Calculated properties

r2SCAN+rVV10 predicts that Mo(CO)6 adsorbed on (0001) face of beta-Si₃N₄ carrying 6.0 silicon-hydrogen bonds and 6.0 NH groups per square nanometre (1.50 nm² cell) has a d_min(O_molecule–H_surface) of 2.40 Å and a net Bader charge of the adsorbed molecule of -0.03 e. CCSD(T)//ωB97X-D3(BJ) gives the gas-phase dissociation SeH(SiMe3) → SeH + SiMe3 (remark: not checked against measurements) a bond dissociation energy D_0 of 3.52 eV. DD-r2SCAN predicts that Hg_Zr in baddeleyite (ZrO₂) (net spin 0 μB at charge 0 and 1 μB at charge -1, in a metastable form at charge -1) (remark: one charge is never the lowest (negative U); one vibration describes it poorly; such values missed their lab check) has a HR factor, q = 0, starting at the q = -1 geometry of 90, an effective mode energy in charge state 0, one-dimensional 0/-1 configuration coordinate of 17 meV, a HR factor, q = -1, starting at the q = 0 geometry of 69 and an effective mode energy in charge state -1, one-dimensional 0/-1 configuration coordinate of 16 meV. DFT (PBEsol) gives the band of the symmetric Si-H stretch of SiH3 bonded to Si (2 modes per cell) at the reacting site after the step Si2H6(g) → SiH3* + SiH3* (at the two atoms of one dimer (bare Si and bare Si)) on otherwise H-terminated Si(001)-2×1 (2.4 nm² cell) (remark: the product may have lower forms) a mean bond length ⟨r⟩ of the stretching bonds of 1.500 Å.